First-principles data

monoclinic Cd<sub>2</sub>Zn<sub>3</sub>I<sub>8</sub> (P2<sub>1</sub>/m) by r2SCAN → r2SCAN-calculated ε<sub>inf</sub> 4.61